Computed values

Ba5Al4Bi5 in P4nc by r2SCAN+rVV10 => plasma frequency 1.08 eV, RMS Fermi velocity 1.61 ×10⁵ m/s, ρλ 71.1 ×10⁻¹⁶ Ω m², minimum plasma frequency 1.03 eV, ωp,max 1.11 eV, ρλ product along the best axis 68.8 ×10⁻¹⁶ Ω m²
Sc₅Fe₂Au in I4/mcm by DFT (r2SCAN) => plasma frequency 1.88 eV, RMS Fermi velocity 2.03 ×10⁵ m/s, ρλ 30.3 ×10⁻¹⁶ Ω m², minimum plasma frequency 1.70 eV, ωp,max 1.97 eV, ρλ product along the best axis 27.5 ×10⁻¹⁶ Ω m²
VRu₂Pd in P4/mmm by DFT (r2SCAN) => plasma frequency 6.07 eV, RMS Fermi velocity 4.78 ×10⁵ m/s, ρλ 7.16 ×10⁻¹⁶ Ω m², minimum plasma frequency 5.71 eV, ωp,max 6.24 eV, ρλ product along the best axis 6.87 ×10⁻¹⁶ Ω m²
Ca₂Ag₄ZnAl₃ in P4̄m2 by DFT (r2SCAN) => plasma frequency 6.00 eV, RMS Fermi velocity 7.61 ×10⁵ m/s, ρλ 11.0 ×10⁻¹⁶ Ω m², minimum plasma frequency 5.45 eV, ωp,max 6.26 eV, ρλ product along the best axis 9.89 ×10⁻¹⁶ Ω m²
Y₇Ir₂S₂ in Imm2 by DFT (r2SCAN) => plasma frequency 1.40 eV, RMS Fermi velocity 1.84 ×10⁵ m/s, ρλ 51.3 ×10⁻¹⁶ Ω m², minimum plasma frequency 0.75 eV, ωp,max 1.98 eV, ρλ product along the best axis 28.4 ×10⁻¹⁶ Ω m²
PdPt6Cu in Fm-3m by DFT (r2SCAN) => plasma frequency 6.70 eV, RMS Fermi velocity 4.49 ×10⁵ m/s, ρλ 5.78 ×10⁻¹⁶ Ω m²
ZrCu4In in F-43m by DFT (r2SCAN) => plasma frequency 3.81 eV, RMS Fermi velocity 3.94 ×10⁵ m/s, ρλ 14.0 ×10⁻¹⁶ Ω m²
Y6Sb3AsS2 in C2/m by r2SCAN+rVV10 => plasma frequency 3.84 eV, RMS Fermi velocity 7.10 ×10⁵ m/s, ρλ 23.9 ×10⁻¹⁶ Ω m², minimum plasma frequency 3.68 eV, ωp,max 3.92 eV, ρλ product along the best axis 22.9 ×10⁻¹⁶ Ω m²